Computed values

| Formula | System | Method | Remark | Size of its energy difference between the two domains [eV] |
|---|---|---|---|---|
| La in place of Hf paired with a vacancy of O at the 180° domain wall on (100) in polar orthorhombic (Pca21) HfO2 | with the tetragonal pattern kept and the polar layers in register, charge +1, defect at (0.5, 0, 0.5) and (0.25, -0.25, 0.75) of the non-polar parent's cell, 3-fold O site, one defect per 51 Å² of wall | PBEsol on r2SCAN+rVV10 geometries | not checked against measurements; the defect's form is only metastable; uncorrected for its images' field, which can attract the wall; the defect changes its form as the wall passes | 0.466 |
| Mn in place of Ti paired with a vacancy of O at the 180° domain wall on (100) in tetragonal PbTiO3 | with a and b clamped to SrTiO3, charge 0, defect at (0.5, 0.5, 0.5) and (0.5, 0.5, 0) of the non-polar parent's cell, one defect per 65 Å² of wall | LDA on r2SCAN+rVV10 geometries | not checked against measurements; the defect partly reverses its neighbours | 0.199 |
| aluminum substituted for hafnium and complexed with one oxygen vacancy at the head-to-tail 90° (011) domain boundary in orthorhombic Hf0.5Zr0.5O2 (space group Pca21) | a twin that exchanges b and c, by the operation (a,c,b), cations ordered in planes that alternate along a, charge +1, defect at (0, 0, 0) and (0.25, -0.25, -0.25) of the non-polar parent's cell, 3-fold O site, one defect per 75 Å² of wall | PBEsol on r2SCAN+rVV10 geometries | not checked against measurements; the periodic cell distorts the wall's potential step; uncorrected for its images' field, which can attract the wall | 0.000 |
| La in place of Al at the 180° domain wall on (11-20) in wurtzite AlN | the armchair inversion boundary, charge 0, one defect per 107 Å² of wall | HSE06 on r2SCAN+rVV10 geometries | not checked against measurements | 0.000 |